DFT results

When Zn3Se3·8H2O [P21] is calculated with r²SCAN+rVV10, the magnetic moment per atom is 0.0 μ_B/atom.
We ran DD-r²SCANH with spin-orbit coupling on Be3Hf2O7 [P-421m] and found that its bandgap difference (lowest direct − fundamental, DD-r2SCANH) is 0.00 eV.
When ThI3F [C2/m] is calculated with rev-vdW-DF2, the formation enthalpy is -2.0 eV per atom.
We ran r²SCAN+rVV10 on KAg2VS4 [P2] and found that its formation enthalpy is -0.8 eV per atom.